Calculated properties

RPBE//rev-vdW-DF2 gives the reaction Ir(EtCp)(cod)* + O* → Ir(cyclo[CCH2CH2CHCHCH2CH2CH])(EtCp)* + OH* on Ir(211) precovered with 7.7 O per nm² (1.82 nm² cell, cod: 1,5-cyclooctadiene) (remark: the clean surface was searched harder than the layer; it binds differently on the clean surface; the clean surface's cell may differ in width) an energy of the transition state less that on the clean surface, both relative to the gas of 2.11 eV. LAK on r2SCAN geometries gives an O atom (bonded to 1 Ga and 2 Zn; 3.45 Å from the defect) at an O vacancy (charge +2; the missing O was bonded to 4 Zn; nearest metals Zn at 2.1 Å, Zn at 2.6 Å, Zn at 2.7 Å, Zn at 2.8 Å and Zn at 3.4 Å) in a-Ga-Zn-O (cation ratio Ga:Zn = 1:5) (remark: such values missed their lab check; a learned potential made the glass) a quadrupole coupling C_Q of ¹⁷O of 4.25 MHz. r2SCAN+rVV10 gives the band of the symmetric B-H stretch of BH2 bonded to Si (one mode per cell) at the reacting site after the step BH3(g) → BH2* + H* (at two neighbouring top atoms (bare Si and bare Si)) on otherwise H-covered Si(111) (1.2 nm² cell) (remark: not checked against measurements; the product may have lower forms) an infrared intensity (per cell, field normal to the surface) of 28 km/mol. r²SCAN gives Os on Ag's site in Ag in Fm-3m a Bader charge of Os of -0.18 e, a magnetic moment of Os of 0.87 μB, a relaxation volume of -4.4 Å³ and a shortest Os-Ag distance of 2.87 Å. PBEsol gives NaCl-type GaN with 16.7% Ca and 16.7% Sn substitution on the cation sublattice (zero pressure, one Ga32Ca8Sn8N48 SQS) (remark: the same calculation in r2SCAN+rVV10 missed its lab check) an energy relative to the wurtzite phase of 430.5 meV per formula unit. RPBE + harmonic transition-state theory on rescaled rev-vdW-DF2 geometries and vibrations predicts that oxygen diffusion from below toward the Ru(0001) surface (6 O* per cell, areal density 10.5 nm⁻², weakest-binding O emerging from its minimum-energy site ≤ 2.15 Å deep to its minimum-energy surface site, other O* staying adsorbed) (remark: not checked against measurements) has a log10 of the rate constant in s⁻¹ (200 °C) of -0.2, a log10 of the rate constant in s⁻¹ (300 °C) of 2.2 and a log10 of the rate constant in s⁻¹ (400 °C) of 3.8. RPBE on rescaled r2SCAN geometries predicts that (001) cleavage with W replacing Mo atoms at the fracture plane in MoSi2 in #139 (C11b structure, 2.44 W per nm² or 1 per 4 primitive cells of the plane, charge-neutral cell, cleaved between atomic planes 1.33 Å apart, Si-terminated on both sides) (remark: not checked against measurements) has a change in the relaxed work of separation per W atom (its segregation energy from the crystal to the new surface, negative if it embrittles) of 0.13 eV, a relative change in the relaxed work of separation (from the pure crystal's) of 1.2 % and a relaxed work of separation (both faces together) of 4.40 J/m². DD-PBE0 on HSE06 geometries gives C on N's site next to Ge on Al's site in wurtzite AlN in P63mc (charge +1, spin 1/2, about Cs symmetry, nucleus: N with 4 Al at 1.89 to 1.91 Å, 3.02 Å from the atom with the most spin, mean of 2 alike) an isotropic ¹⁴N hyperfine coupling a of 4.76 MHz, an axial ¹⁴N hyperfine coupling b (A∥ = a + 2b) of 2.90 MHz, a quadrupole coupling eQVzz/h of ¹⁴N of 0.28 MHz and a net spin on the atom (in its Voronoi cell) of 0.052 electrons.